Simulation summary

compound, space group, system, method, remark, result
Zn2CaGe2, "I4/mmm, no. 139", r2SCAN structure, r²SCAN with spin–orbit coupling, -, "product ρλ of resistivity and mean free path (constant mean free path, along a) 22.6 ×10⁻¹⁶ Ω m²; product ρλ of resistivity and mean free path (constant mean free path, along c) 27.3 ×10⁻¹⁶ Ω m²; product ρλ of resistivity and mean free path (constant mean free path, from the conductivity's mean over directions) 24.0 ×10⁻¹⁶ Ω m²"
Sc3As2, "Pnma, no. 62", "r2SCAN structure, axes b < a < c", HSE06 hybrid DFT, -, "product ρλ of resistivity and mean free path (constant mean free path, along a) 81.9 ×10⁻¹⁶ Ω m²; product ρλ of resistivity and mean free path (constant mean free path, along b) 16.7 ×10⁻¹⁶ Ω m²; product ρλ of resistivity and mean free path (constant mean free path, along c) 56.6 ×10⁻¹⁶ Ω m²; product ρλ of resistivity and mean free path (constant mean free path, from the conductivity's mean over directions) 33.4 ×10⁻¹⁶ Ω m²"
Rh2Si, "Pnma, no. 62", "r2SCAN structure, axes b < a < c", r²SCAN with spin–orbit coupling, -, "product ρλ of resistivity and mean free path (constant mean free path, along a) 16.4 ×10⁻¹⁶ Ω m²; product ρλ of resistivity and mean free path (constant mean free path, along b) 16.4 ×10⁻¹⁶ Ω m²; product ρλ of resistivity and mean free path (constant mean free path, along c) 12.6 ×10⁻¹⁶ Ω m²; product ρλ of resistivity and mean free path (constant mean free path, from the conductivity's mean over directions) 14.9 ×10⁻¹⁶ Ω m²"
Li7Sn2, Cmmm, "r2SCAN structure, axes c < a < b", HSE06 hybrid DFT, -, "product ρλ of resistivity and mean free path (constant mean free path, along a) 58.7 ×10⁻¹⁶ Ω m²; product ρλ of resistivity and mean free path (constant mean free path, along b) 165 ×10⁻¹⁶ Ω m²; product ρλ of resistivity and mean free path (constant mean free path, along c) 29.8 ×10⁻¹⁶ Ω m²; product ρλ of resistivity and mean free path (constant mean free path, from the conductivity's mean over directions) 52.9 ×10⁻¹⁶ Ω m²"
Ni2LaSi, "R-3m, no. 166", -, TASK, not checked against measurements, "product ρλ of resistivity and mean free path (constant mean free path, along a) 9.33 ×10⁻¹⁶ Ω m²; product ρλ of resistivity and mean free path (constant mean free path, along c) 30.9 ×10⁻¹⁶ Ω m²; product ρλ of resistivity and mean free path (constant mean free path, averaged over directions) 12.2 ×10⁻¹⁶ Ω m²"
LiC6, "P6/mmm, no. 191", -, TASK, not checked against measurements, "product ρλ of resistivity and mean free path (constant mean free path, along a) 9.08 ×10⁻¹⁶ Ω m²; product ρλ of resistivity and mean free path (constant mean free path, along c) 50.3 ×10⁻¹⁶ Ω m²; product ρλ of resistivity and mean free path (constant mean free path, averaged over directions) 12.5 ×10⁻¹⁶ Ω m²"
Ni7Hf3, "P-1, no. 2", "r2SCAN structure, axes a < b < c", HSE06 hybrid DFT, -, "product ρλ of resistivity and mean free path (constant mean free path, from the conductivity's mean over directions) 22.4 ×10⁻¹⁶ Ω m²"
BiRe2O6, C2/c, "r2SCAN structure, axes b < c < a", r2SCAN meta-GGA, -, "product ρλ of resistivity and mean free path (constant mean free path, from the conductivity's mean over directions) 29.9 ×10⁻¹⁶ Ω m²"
cementite-type Pd3P, -, "r2SCAN structure, axes c < a < b", HSE06 hybrid DFT, -, "product ρλ of resistivity and mean free path (constant mean free path, along a) 16.0 ×10⁻¹⁶ Ω m²; product ρλ of resistivity and mean free path (constant mean free path, along b) 19.6 ×10⁻¹⁶ Ω m²; product ρλ of resistivity and mean free path (constant mean free path, along c) 17.3 ×10⁻¹⁶ Ω m²; product ρλ of resistivity and mean free path (constant mean free path, from the conductivity's mean over directions) 17.5 ×10⁻¹⁶ Ω m²"
rutile NbO2, -, r2SCAN structure, r²SCAN with spin–orbit coupling, the lattice has imaginary phonons at 295 K in one or more functionals, "product ρλ of resistivity and mean free path (constant mean free path, along a) 20.0 ×10⁻¹⁶ Ω m²; product ρλ of resistivity and mean free path (constant mean free path, along c) 6.22 ×10⁻¹⁶ Ω m²; product ρλ of resistivity and mean free path (constant mean free path, from the conductivity's mean over directions) 11.5 ×10⁻¹⁶ Ω m²"
Al2Pt3Sr, "P6/mmm, no. 191", -, LAK, not checked against measurements; the lattice has imaginary phonons at 295 K in one or more functionals, "product ρλ of resistivity and mean free path (constant mean free path, along a) 34.7 ×10⁻¹⁶ Ω m²; product ρλ of resistivity and mean free path (constant mean free path, along c) 7.22 ×10⁻¹⁶ Ω m²; product ρλ of resistivity and mean free path (constant mean free path, averaged over directions) 15.3 ×10⁻¹⁶ Ω m²"
heazlewoodite-type Ni3Se2, -, r2SCAN structure, HSE06 hybrid DFT, -, "product ρλ of resistivity and mean free path (constant mean free path, along a) 15.6 ×10⁻¹⁶ Ω m²; product ρλ of resistivity and mean free path (constant mean free path, along c) 17.2 ×10⁻¹⁶ Ω m²; product ρλ of resistivity and mean free path (constant mean free path, from the conductivity's mean over directions) 16.1 ×10⁻¹⁶ Ω m²"
α-Al11La3, -, "r2SCAN structure, axes a < b < c", r²SCAN with spin–orbit coupling, -, "product ρλ of resistivity and mean free path (constant mean free path, along a) 27.5 ×10⁻¹⁶ Ω m²; product ρλ of resistivity and mean free path (constant mean free path, along b) 25.2 ×10⁻¹⁶ Ω m²; product ρλ of resistivity and mean free path (constant mean free path, along c) 25.3 ×10⁻¹⁶ Ω m²; product ρλ of resistivity and mean free path (constant mean free path, from the conductivity's mean over directions) 25.9 ×10⁻¹⁶ Ω m²"
TaCoB2, Pnma, "r2SCAN structure, axes b < a < c", HSE06 hybrid DFT, -, "product ρλ of resistivity and mean free path (constant mean free path, along a) 59.1 ×10⁻¹⁶ Ω m²; product ρλ of resistivity and mean free path (constant mean free path, along b) 35.5 ×10⁻¹⁶ Ω m²; product ρλ of resistivity and mean free path (constant mean free path, along c) 27.2 ×10⁻¹⁶ Ω m²; product ρλ of resistivity and mean free path (constant mean free path, from the conductivity's mean over directions) 36.6 ×10⁻¹⁶ Ω m²"
CuZr2Ge4, "Cmcm, no. 63", "r2SCAN structure, axes c < a < b", LAK, -, "product ρλ of resistivity and mean free path (constant mean free path, along a) 17.4 ×10⁻¹⁶ Ω m²; product ρλ of resistivity and mean free path (constant mean free path, along b) 48.3 ×10⁻¹⁶ Ω m²; product ρλ of resistivity and mean free path (constant mean free path, along c) 19.7 ×10⁻¹⁶ Ω m²; product ρλ of resistivity and mean free path (constant mean free path, from the conductivity's mean over directions) 23.3 ×10⁻¹⁶ Ω m²"
Ag2LiGe, "Fm-3m, no. 225", -, RPBE, not checked against measurements, product ρλ of resistivity and mean free path (constant mean free path) 13.1 ×10⁻¹⁶ Ω m²